Calculated properties

With HISS, we obtain for oxygen vacancy in amorphous In–Zn–O (In:Zn = 1:5) (150-atom supercell, sample 1) (remark: a learned potential made the glass; not checked against measurements; the highest saddle's energy is only estimated; corrected for the glass's own relaxation) a percolation threshold energy for long-range hopping above the most stable site, charge state +2 of 1.38 eV.
With r2SCAN, we obtain for an O atom (bonded to 3 In; 3.82 Å from the defect) at an O vacancy (charge +2; the missing O was bonded to 4 In; nearest metals In at 2.5 Å, In at 2.6 Å, In at 2.6 Å, In at 2.8 Å and In at 3.3 Å) in In<sub>2</sub>O<sub>3</sub> (amorphous) (remark: such values missed their lab check; a learned potential made the glass) a ¹⁷O QCC (C_Q) of -2.07 MHz and a η<sub>Q</sub> of 0.47.
Calculations on the (111) intrinsic stacking fault in ZnS (F-43m, no. 216) (3% compressive strain normal to the plane, including the work done against the constant normal stress) with HSE06 on r2SCAN geometries (remark: not checked against measurements) yield a planar fault energy of 11.4 mJ/m².
With PBEsol, we obtain for polar o-phase ZrO<sub>2</sub> (Pca2_1) doped with Al on 6.25% of cation sites, with 1.56% of the O sites vacant for charge compensation and a further 3.12% vacant uncompensated (mechanically free, single Zr<sub>30</sub>Al<sub>2</sub>O<sub>61</sub> SQS, monodomain, long axis as 1, polarization as 3, sign of P taken from the fluorite reference) (remark: not checked against measurements) a piezoelectric strain coefficient d<sub>33</sub> of -2.4 pm/V, a piezoelectric strain coefficient d<sub>31</sub> of 0.3 pm/V, a piezoelectric strain coefficient d<sub>32</sub> of -2.6 pm/V, a piezoelectric strain coefficient d<sub>15</sub> of -1.3 pm/V, a piezoelectric strain coefficient d<sub>24</sub> of 15.4 pm/V and a d<sub>33,f</sub> with in-plane substrate clamping, along c of -3.29 pm/V.
Calculations on Sc on Hf's site in HfO2 (P42/nmc) with DD-RSH-CAM (remark: less sure for a partly filled d or f shell; this method missed its lab check) yield a (+/−) charge transition level above the VBM of 2.13 eV and a (+/−) charge transition level below the CBM of 5.18 eV.
With PBEsol, we obtain for a kink in a densely packed, square-faceted step of type A on the (111) facet of Cu (Fm-3m, no. 225) (calculated on vicinal (15 13 23) with 8.3 Å wide terraces and a kink–kink distance of 11.4 Å, no reconstruction) (remark: the same calculation in r2SCAN+rVV10 missed its lab check; not converged with the slab's thickness or the k-mesh) a kink formation energy E<sub>k</sub> of 148 meV, an average thermal kink spacing estimated at 25 °C for non-interacting kinks of 40 nm, an average thermal kink spacing estimated at 200 °C for non-interacting kinks of 5.0 nm and an average thermal kink spacing estimated at 400 °C for non-interacting kinks of 1.9 nm.
Calculations on Be_Al at the (111) intrinsic stacking fault in AlP (F-43m, no. 216) (defect charge of -1) with r2SCAN (VASP) (remark: not checked against measurements; uncertain by about 0.005 eV from the potential step across the fault) yield a dopant segregation energy at the site closest to the fault plane, taken from the side of the polar fault with the lower dopant energy, negative values meaning segregation is favored of 0.053 eV and a dopant segregation energy at the most favorable site near the fault, taken from the side of the polar fault with the lower dopant energy, negative values meaning segregation is favored of 0.000 eV.
Calculations on Ag_1 on clean TiN(100) with transition-state theory on rev-vdW-DF2 with r2SCAN+rVV10's prefactor (remark: the same calculation in r2SCAN+rVV10 missed its lab check on barriers; the program warned about an electronic state; only a scale, as the barrier is under 3 kT) yield a per-path rate constant for hopping in the lowest-barrier direction at 25 °C of 4.5e+11 s⁻¹, a per-path rate constant for hopping in the lowest-barrier direction at 100 °C of 5.7e+11 s⁻¹, a per-path rate constant for hopping in the lowest-barrier direction at 250 °C of 7.4e+11 s⁻¹ and a per-path rate constant for hopping in the lowest-barrier direction at 400 °C of 8.5e+11 s⁻¹.
Calculations on Ir randomly substituted for Al in AlIr (Pm-3m, no. 221) (2.8 defects per 100 lattice sites, i.e. 6% of the Al sublattice, static lattice, directionally averaged) with LDA + Kubo-Greenwood on PBEsol geometries (remark: not checked against measurements; spin-orbit coupling, which is left out, would probably raise it; a cell changed shape, which a film might not allow) yield an electrical resistivity in the T → 0 limit of 122 micro-ohm cm and a residual resistivity per unit defect concentration of 43 μΩ cm per % of sites.
With RPBE//r2SCAN+rVV10, we obtain for the reaction Zr* + 4 F* + Si(CH3)3(OCH3)(g) → Zr vacancy + ZrF3(OCH3)(g) + SiF(CH3)3(g) at a top Zr atom (originally bonded to 6 F) on β-ZrF4(100) (1.54 nm² cell) (remark: r2SCAN+rVV10 missed its lab check on which materials etch) an energy of the overall reaction per atom removed of 0.45 eV.
Calculations on HF-facilitated water attack on cluster-modeled SiO<sub>2</sub> (Si(OH)<sub>3</sub>-OSi(OH)<sub>3</sub>) with Si-O bond rupture in an aqueous medium (associative pathway, 3 additional explicit waters, etchant concentration 1 mol/L) with LC-ωPBE-D3(BJ)/SMD//B3LYP-D4 (remark: this method missed its lab check) yield a relative Gibbs energy of the pre-reactive complex (25 °C, separated reactants as zero) of 13.4 kJ mol⁻¹, a Gibbs free energy of the first transition state (Si-O bond formation and 2 H transfers) relative to the separated reactants at 25 °C of 87.2 kJ mol⁻¹, a ΔG(separated reactants → intermediate adduct) at 25 °C of 73.4 kJ mol⁻¹, a relative Gibbs energy of TS2 at 25 °C (Si-O cleavage and 2 H transfers, separated reactants set to zero) of 86.6 kJ mol⁻¹ and a Gibbs free energy of the product complex relative to the separated reactants at 25 °C of 33.0 kJ mol⁻¹.
With ωB97X-D3(BJ), we obtain for gaseous RhMeF⁻ (triplet, anion of: fluoro(methyl)rhodium) a zero-point vibrational energy (ZPVE) of 0.947 eV, a lowest harmonic vibrational wavenumber of 98 cm^-1 and a maximum harmonic vibrational wavenumber of 3056 cm^-1.
Calculations on an O atom (bonded to 1 In and 2 Zn; 3.06 Å from the defect) at an O vacancy (charge 0; the missing O was bonded to 3 In and 1 Ga; nearest metals In at 1.5 Å, In at 2.1 Å, Ga at 2.5 Å, In at 2.8 Å and Ga at 3.5 Å) in amorphous InGaZnO4 with HSE06 on r2SCAN geometries (remark: such values missed their lab check; a learned potential made the glass) yield a ¹⁷O QCC (C_Q) of -3.08 MHz.
Calculations on the product complex of the gas-phase ligand exchange PtF6 + BH3 → PtHF5 + BH2F (triplet) with ωB97X-D3(BJ) yield a r_B–F (bond formed during the reaction) of 1.41 angstrom and a B-F Mayer bond order (bond formed by the reaction) of 0.88.
Calculations on an isolated pair of neutral C and Zr atoms (lowest electronic state found, head-on collision, by centre-of-mass energy) with scalar-relativistic CCSD(T) (remark: not checked against measurements) yield a minimum approach distance at an energy of 3000 eV of 0.2516 angstrom.
With RPBE//rev-vdW-DF2, we obtain for Mo(CO) on Si-terminated Mo<sub>5</sub>Si<sub>3</sub>(110) (remark: the same calculation in rev-vdW-DF2 missed its lab check) an E<sub>form</sub> using solid Mo and CH<sub>4</sub>, H<sub>2</sub>O and H<sub>2</sub> gases as references of 2.29 eV.
With ωB97M-V//ωB97X-D3(BJ), we obtain for ion-pair production in the gas phase (e + CF<sub>3</sub>CO → CF<sub>2</sub>CO⁺ + F⁻ + e) (parent molecule: trifluoroacetyl radical) (remark: not checked against measurements) a thermochemical threshold at 0 K of 9.79 eV.
With transition-state theory on optB88-vdW//r2SCAN+rVV10, we obtain for the reaction O-[C4H12NSi]* + HfCpCl3 → O-Hf(C5H5)Cl2* + [C4H12NSi]Cl (HfCpCl3 = trichloro(cyclopentadienyl)hafnium) at a full inhibitor layer of bis(dimethylamino)dimethylsilane (bound by SiMe2(NMe2)2 + H* → SiC4H12N* + C2H7N; 2.1 per nm²), less one molecule per cell, on amorphous SiO2 with 4.1 OH per nm² (1.45 nm² cell, gas at 10 Pa) (remark: not checked against measurements; one patch of a glass that a learned potential made; the reference layer relaxed to a lower form; the slab has a lower form; with estimated vibrations) a log k (base 10, k in s⁻¹) for the surface reaction from the adsorbed state at 250 °C of -4.1.
With PW6B95-D3(BJ)//ωB97X-D3(BJ), we obtain for the gas-phase ligand-exchange reaction NbBr<sub>5</sub> + AlI<sub>3</sub> → NbBr<sub>4</sub>I + AlBrI<sub>2</sub> (remark: not checked against measurements) a reaction enthalpy ΔH<sub>r</sub> (298 K) of -3.6 kJ mol⁻¹.
Calculations on the first transition state in the aqueous cleavage of the Si-O bond of Si(CH=CH2)(OH)2-OSiH3 (a cluster model of a low-k film or a silane's monolayer) by OH⁻ (3 further explicit waters, etchant at 1 mol/L, associative path; at this point: Si-O forms) with ωB97M-V/SMD//B3LYP-D4 yield a WBI of the Si–O bond to the leaving group of 0.63, a central Si atomic charge (IAO) of 1.76 e, a leaving-oxygen IAO charge of -1.03 e and a Wiberg bond order (WBO) of the forming silicon–oxygen bond of 0.22.
With r2SCAN+rVV10//rev-vdW-DF2, we obtain for I adatom overlayer on Hf/N-terminated HfN(100) (periodic surface cell of 1.03 square nanometres) (remark: not checked against measurements; the program warned about an electronic state) an integral formation energy per adsorbate at 7.8 nm⁻², referred to gaseous I2 of -2.34 eV.
With rev-vdW-DF2, we obtain for C<sub>6</sub>H<sub>6</sub>_ad + O_ad → cyclo[CCHCHCHCHCH]_ad + OH_ad on Mo(111) (remark: not checked against measurements) a reaction energy for separately adsorbed reactants and products of 0.69 eV.
Calculations on Ag on Ge's site in rutile GeO2 (P42/mnm) (in its lowest form at each charge) with HSE06 (remark: the supercell may bias an open shell's anisotropy; not checked against measurements) yield a rate of change of formation energy with (001) in-plane biaxial tensile strain at charge 0 of -165 meV/% and a strain coefficient of the formation energy for uniaxial stress along [100], tension positive, charge state q = 0 of -45 meV/%.
With B2GP-PLYP-D3(BJ)//ωB97X-D3(BJ), we obtain for the gas-phase dissociative electron attachment e⁻ + PhNO2 → Ph⁻ + NO2 (parent molecule: nitrobenzene) (remark: not checked against measurements) a thermochemical threshold at 0 K of 2.01 eV.
Calculations on O<sub>As</sub> in InAs with r2SCAN+rVV10 with HSE06 band edges (remark: this method missed its lab check) yield a highest stable defect charge state of 1 e and a q<sub>min</sub> (lowest stable charge state) of 0.00 e.
Calculations on CsCl-type PdLi (cell and coordinates from the r²SCAN meta-GGA) with r2SCAN+SOC + Boltzmann transport with a constant mean free path (remark: the same calculation in r2SCAN missed its lab check) yield a low-field ordinary Hall constant at 295 K (positive if hole-like) of -0.864 ×10⁻¹⁰ m³/C.
Calculations on interstitial H in alpha-Ga2O3 (R-3c) (charge +1, no free-carrier scattering, 1e20 defects/cm³) with r2SCAN + T-matrix and Boltzmann transport (remark: this method missed its lab check on dopants that give free carriers; the defect's scattering is probably a little low) yield a mean phonon scattering rate at 1.5 THz due solely to defect-induced IFC changes of 0.64 ns⁻¹, a mean phonon scattering rate at 2 THz due solely to defect-induced IFC changes of 2.4 ns⁻¹, a mean phonon scattering rate at 3 THz due solely to defect-induced IFC changes of 27 ns⁻¹, a mean phonon scattering rate at 4 THz due solely to defect-induced IFC changes of 47 ns⁻¹, a mean phonon scattering rate at 6 THz due solely to defect-induced IFC changes of 39 ns⁻¹ and a mean phonon scattering rate at 8 THz due solely to defect-induced IFC changes of 79 ns⁻¹.
Calculations on one Ca atom inserted into an a-C:H network containing 36% hydrogen (defect charge +1, ensemble average over cells) with r2SCAN (remark: the glass is a bond-switching model; charge or spin leaves the guest in some cells) yield a Q<sub>Bader</sub>(Ca) at the initial minimum of the migration path of 1.46 e, a total magnetic moment in the initial state of migration of 1 μB, a nearest-neighbor distance of Ca in the initial state of migration of 2.19 angstrom and a distortion energy of the amorphous matrix in the initial state of migration of -0.38 eV.
With DLPNO-CCSD(T)/CBS//B3LYP-D4 plus ωB97M-V/SMD solvation, we obtain for the cleavage of the Si–Si bond in the Si cluster model SiH(SiH<sub>3</sub>)F-SiH<sub>3</sub> by aqueous OH⁻ (associative pathway, 3 additional explicit waters, etchant concentration 1 mol/L) (remark: this method missed its lab check) a relative Gibbs energy of the pre-reactive complex (25 °C, separated reactants as zero) of 42.2 kJ mol⁻¹, a Gibbs free energy of the first intermediate (adduct) relative to the separated reactants at 25 °C of -10.7 kJ mol⁻¹, a ΔG<sub>TS2</sub> (Si-Si breaking, T = 25 °C, relative to the free reactants) of 12.1 kJ mol⁻¹, a relative free energy of the bond-cleaved second intermediate bearing a new group on its center (25 °C, sum of isolated reactants set to zero) of 1.4 kJ mol⁻¹ and a Gibbs free energy of the product complex relative to the separated reactants at 25 °C of -112.0 kJ mol⁻¹.
Calculations on gaseous SiMe3(SH) (name: trimethyl(sulfanyl)silane) with ωB97M-V//ωB97X-D3(BJ) (remark: not checked against measurements) yield a vertical ionisation energy (VIE) of 9.29 eV and an ionization energy (adiabatic) of 8.98 eV.
With scalar-relativistic ωB97M-V, we obtain for an isolated pair of neutral Fe and Pd atoms (lowest electronic state found, classical scattering by the repulsive part of the potential, by centre-of-mass energy) (remark: not checked against measurements) a momentum transfer cross-section σ<sub>mt</sub> at a collision energy of 100 eV of 3.88 Å², a momentum transfer cross-section σ<sub>mt</sub> at a collision energy of 300 eV of 2.44 Å², a momentum transfer cross-section σ<sub>mt</sub> at a collision energy of 1000 eV of 1.38 Å² and a momentum transfer cross-section σ<sub>mt</sub> at a collision energy of 3000 eV of 0.746 Å².
Calculations on Vac<sub>La</sub> in LaSi<sub>2</sub> (I4<sub>1</sub>/amd, no. 141) with PBEsol + dilute-defect thermodynamics with r2SCAN vibrations (remark: the same calculation in r2SCAN missed its lab check on diffusion in compounds) yield a log10 c<sub>eq</sub> (per lattice site) at 400 °C, stoichiometric composition of -8.2, a log₁₀ of the thermal-equilibrium defect concentration per lattice site at 400 °C for an 0.2 at.% La excess of -18.6 and a log₁₀ of the thermal-equilibrium defect concentration per lattice site at 400 °C for an 0.2 at.% Si excess of -4.6.